Calculated properties

r2SCAN+rVV10 run on Pu2SnCl8 (C2/m) finished: total magnetic moment per atom = 0.00 μB/atom
r2SCAN run on SrIrAs2 (Cmcm) finished: electron occupation of the 5d subshell per iridium atom = 8.1, occupied Ir 5d band center relative to the Fermi level = -3.15 eV, electron occupation of the 4s subshell per arsenic atom = 1.7, occupied As 4s band center relative to the Fermi level = -11.53 eV, electron occupation of the 4p subshell per arsenic atom = 3.8, occupied As 4p band center relative to the Fermi level = -3.77 eV
r2SCAN+rVV10 run on Fr2Zn3S4 (Ibam, No. 72) finished: calculated direct gap E_g^dir = 3.15 eV, calculated band-gap energy (incl. SOC) = 3.09 eV, calculated min. direct gap (incl. SOC) = 3.09 eV
r2SCAN run on Au8Ga (Immm) finished: elastic stiffness constant C11 = 155 GPa, elastic stiffness constant C12 = 144 GPa, elastic stiffness constant C13 = 142 GPa, elastic stiffness constant C22 = 169 GPa, elastic stiffness constant C23 = 136 GPa, elastic stiffness constant C33 = 153 GPa
r2SCAN run on Hf7B4C4 (Immm) finished: real part of the dielectric function at 633 nm = 11, ε_2 at 633 nm = 15
r2SCAN run on ScNiCuSi2 (I-4m2, No. 119) finished: position of the reflectivity dip = 500 nm, reflectance at the dip minimum = 42 %
r2SCAN run on GaHf3N2 (P6_3/mmc, No. 194) finished: free-carrier plasma frequency = 3.12 eV, v_F,rms = 3.76 ×10⁵ m/s, ρλ = 20.2 ×10⁻¹⁶ Ω m², lowest free-carrier plasma energy = 2.78 eV, highest plasma frequency ω_p in any direction = 3.28 eV, ρλ along the most favorable axis = 17.9 ×10⁻¹⁶ Ω m²
r2SCAN run on Sc5TiRu6 (Cmmm, No. 65) finished: average interband ε₂ between 800 and 2500 nm = 9.3